DFT results

In_Ru in a-Ru72B28, avg. over sites
functional: RPBE on r2SCAN geometries
remark: the same calculation in r2SCAN missed its lab check; a learned potential made the glass; some hops differ from the host atom's; only 1 site gave a value; sites were chosen for an easy hop of the host's atom
ΔQ relative to Ru self-diffusion (ΔEm − Eb, vacancy mechanism, Eb > 0 for attraction): -1.44 eV

Pt_Ru in a-Ru50Ti50, avg. over sites
functional: PBEsol on r2SCAN geometries
remark: the same calculation in r2SCAN missed its lab check; a learned potential made the glass; sites were chosen for an easy hop of the host's atom
ΔQ relative to Ru self-diffusion (ΔEm − Eb, vacancy mechanism, Eb > 0 for attraction): -0.30 eV